First-principles data

pristine (0001) facet of α-phase Al2O3, surface Al atom (bonded to 3 O and H; 0.3 Å above the adsorbate-free surface's top heavy atom) beside intact adsorbed SiHMe3, θ = 0.73 nm⁻² by HSE06 ΔSCF on r2SCAN+rVV10 geometries (remark: its lab check passed, but had no case like this; at best metastable, as a reacted form is lower) => core-level Al 2p3/2 binding-energy shift (relative to the substrate's own line) -0.06 eV